Simulation summary

* PdZnC4N4 [P4_2/mcm], at 3 GPa: SCAN+rVV10 mean electron effective mass 1.35 electron masses
* SiBi4Te7 [P-3m1]: DFT-LDA mean electron effective mass 0.12 electron masses
* Bi2SiN2O2 [P-3m1]: r2SCAN meta-GGA mean electron effective mass 0.69 electron masses
* C10H10Cl4N2Pt [C2/m], at 6 GPa: rVV10 mean electron effective mass 1.95 electron masses
* Cs2CaZn2S4 [C2/m], +2% uniaxial strain along [010]: MGGAC mean electron effective mass 0.52 electron masses
* Pb3ZnS4 [Pmn21]: r2SCAN meta-GGA mean electron effective mass 0.40 electron masses
* KO [Cmce], +1.5% uniaxial strain along [100]: HSE06 hybrid DFT mean electron effective mass 1.11 electron masses
* UBi2O6 [P-3m1]: mTASK mean electron effective mass 3.26 electron masses
* Cu2ScInS4 [P222_1]: r2SCAN meta-GGA mean electron effective mass 0.33 electron masses
* Ba2Ag2O2Se [Immm]: r2SCAN+D3(BJ) mean electron effective mass 0.25 electron masses
* Mg3Hg5S8 [R3m], at 3 GPa: r2SCAN meta-GGA mean electron effective mass 0.11 electron masses
* Mg3ZnPb2S4Se2 [P1], -1.5% biaxial strain in the (001) plane: DFT (PBEsol) mean electron effective mass 0.57 electron masses
* α-BaZrP2O8 [C2/m]: HSE06 hybrid DFT mean electron effective mass 1.41 electron masses
* 21R-SiC [R3m], +6.75% shear strain between [1-100] and [11-20]: GFN1-xTB (tight binding) mean electron effective mass 0.56 electron masses [observed: unstrained SiC (α, wurtzite, P63mc): electron mass 0.6 m_e]
* C9H7P3 [P-1]: HSE06+D3(BJ) mean electron effective mass 1.31 electron masses
* GaAlP2 [P3m1]: DFT (PBEsol) (remark: doubtful) mean electron effective mass 0.31 electron masses